At the PBEsol level, Nb2Ru (I4/mmm) shows an electronic DOS in a window of about ±0.4 eV centered on the Fermi energy of 0.880 states/eV per atom. According to rVV10, Ga4S3Te3 (Cm, monoclinic) has an electronic DOS in a window of about ±0.2 eV centered on the Fermi energy of 0.203 states/eV per atom. At the r2SCAN level, the ScSe (11-20) surface (P-6m2, hexagonal) (9.0 Å slab) shows an electronic DOS in a window of about ±0.2 eV centered on the Fermi energy of 0.419 states/eV per atom. According to HISS+SOC, a 2D slab of Ca2HgI4 (R-3m, rhombohedral) (1L nanosheet) (remark: doubtful: the result may have an error that comes from the set-up or the analysis) has an electron effective mass of 0.50 m0. According to optB88-vdW, La3RhAg2In3 (P31m, trigonal) has an electronic DOS in a window of about ±0.4 eV centered on the Fermi energy of 0.900 states/eV per atom. At the r2SCAN level, the ScHfIrCu (1 1 0) surface (F-43m, cubic) (11.4 Å slab) shows a computed energy gap of 0.00 eV. At the PBEsol level, the (11-20) surface of RbMoTeO6 (P312) (5.3 Å film) shows a surface energy γ of 0.32 J/m². According to HSE06, the V2Ti2O7 (0 1 0) surface (C2/m, monoclinic) (12.8 Å slab) (remark: doubtful: it includes the strain energy of another functional's geometry) has a surface energy γ of 1.31 J/m². According to MACE-MPA-0 (machine-learned potential), ScZr3Ru4 (R-3m, rhombohedral) has a frequency of the lowest Γ-point optical mode (negative values denote imaginary frequencies) of 129.3 cm⁻¹. At the LDA level, a neutral Al-on-Ga antisite (4-fold site) in Ca2InGa3Al4 (P-4m2) (40-atom cell) shows an electronic DOS in a window of about ±0.4 eV centered on the Fermi energy of 0.303 states/eV per atom. At the MVS level, orthorhombic YAlO3 shows a computed largest eigenvalue gap in the neighborhood of the Fermi level of 6.524 eV and a computed ε(lowest unoccupied) − ε(highest occupied) of 6.524 eV. According to PBEsol, Ti4ZnGa11 (P4mm, tetragonal) has an electronic DOS in a window of about ±0.4 eV centered on the Fermi energy of 0.311 states/eV per atom, a G_H of 74.18 GPa, a VRH Young's modulus of 182.3 GPa, an elastic stiffness c11 of 211.3 GPa, an elastic stiffness c12 of 70.53 GPa and an elastic stiffness c13 of 60.26 GPa. According to PET-OMat-S (machine-learned potential), Zr substituting for Pd in pyrite-type PdN2 (Pa-3) (1 in 16) has a ΔE_sub of -2.98 eV. At the v2-sregTM level, the MgZn2-type CaCd2 (10-10) surface (10.3 Å slab) shows a computed energy gap of 0.00 eV. As measured, MnAlGe (P4/nmm) has an ordered moment of 1.7 μB (Cu2Sb type, for Mn, M(I) site). At the r2SCAN level, Cu2Sb-type MnAlGe (P4/nmm) shows an electronic DOS in a window of about ±0.4 eV centered on the Fermi energy of 0.346 states/eV per atom, a spin polarization near E_F of 31.96 % and a max. atomic spin moment m_s of 2.626 Bohr magnetons. According to MS-B86bl, the TiAuAl (11-20) surface (P-6m2, hexagonal) (8.7 Å slab) has an electron work function of 4.45 eV. According to PBEsol, the (110) surface of Nb2VMo (Fm-3m) (4.5 Å film) has a computed energy gap of 0.00 eV. According to r2SCAN, the TaAu5 (1 0 0) surface (C2/m, monoclinic) (17.9 Å slab) has an average distance from each atom to its closest neighbor of 2.817 Å, a geometric slab thickness excluding atomic radii of 15.98 Å and a minimum interatomic distance of 2.773 Å. According to HSE12+SOC, the TaRhCoZn (1 0 0) surface (I-4m2, tetragonal) (4.0 Å slab) has a computed energy gap of 0.00 eV. According to PBEsol, the (110) surface of RhPdGa (I4mm) (12.3 Å film) has an electronic DOS in a window of about ±0.2 eV centered on the Fermi energy of 0.746 states/eV per atom. According to r2SCAN, neutral interstitial Ti (Ti_i) in Hf2TiGeO8 (P2, monoclinic) (36-atom supercell, referenced to the pure elements) has a defect formation energy of 0.64 eV. As measured, undoped ZrO2 (tetragonal, P42/nmc) has a band gap of 5.8 eV. According to HSE06, Au on the Zr site (Au_Zr) in tetragonal ZrO2 (1 of 16 replaced) has a computed largest eigenvalue gap in the neighborhood of the Fermi level of 1.920 eV, a computed ε(lowest unoccupied) − ε(highest occupied) of 1.920 eV, a net magnetic moment of the simulation cell (spin only) of 1 Bohr magnetons and a max. atomic spin moment m_s of 0.373 Bohr magnetons. According to PBEsol+DMFT, neutral antisite N on the Sn sublattice (N_Sn) in Fe2CoSnN (P4/mmm, tetragonal) (30 atoms/cell) has a largest long-lived d-shell local moment in the paramagnetic state of 1.246 Bohr magnetons and a max. instantaneous d moment of 2.163 Bohr magnetons. At the r2SCAN level, a neutral O monovacancy (V_O) (next to 1 Ca and 1 Sn) in Ba4CaSn3O12 (Im-3m, cubic) (40 atoms/cell) shows an electronic DOS in a window of about ±0.4 eV centered on the Fermi energy of 0.616 states/eV per atom. At the r²SCAN+SOC level, the Ni3In (0001) surface (P63/mmc, hexagonal) (4.2 Å slab) shows a magnetic moment of 0.36 Bohr magnetons per atom. According to OFR2, a neutral Ag vacancy (site 2 of 4) in Ca3Ag8Ga (Cm) (36-atom cell, from the pure elements) (remark: doubtful: it includes the strain energy of another functional's geometry) has a defect formation energy of 1.02 eV. According to HSE06, the Cs2RbFeF6 (1 1 0) surface (Fm-3m, cubic) (13.0 Å slab) has an average distance from each atom to its closest neighbor of 2.231 Å, a geometric slab thickness excluding atomic radii of 12.03 Å and a minimum interatomic distance of 1.891 Å. At the LDA level, La2AsSe (P4/mmm) shows an electronic DOS in a window of about ±0.4 eV centered on the Fermi energy of 0.346 states/eV per atom. At the r2SCAN level, a neutral W interstitial in MnWO4 (Cmcm) (36-atom cell) (remark: not the ground state) shows a max. displacement of host atoms of 1.117 Å. According to r2SCAN, Te substituting for Se in Ti3NSe (Cmcm) (1 in 6) has a lattice constant a of 3.266 Å, a length of lattice vector b of 10.66 Å, a length of lattice vector c of 7.855 Å, a ⟨d_NN⟩ (dopant site, 8-fold coordination) of 2.724 Å and a ΔV_atom/V_atom of 2.045 %. According to PBEsol, the (110) surface of ZrCuGa (F-43m) (10.5 Å film) has a surface energy γ of 2.11 J/m². At the optB88-vdW level, Zr4RuRh (P4/mmm, tetragonal) shows an electronic DOS in a window of about ±0.2 eV centered on the Fermi energy of 0.793 states/eV per atom.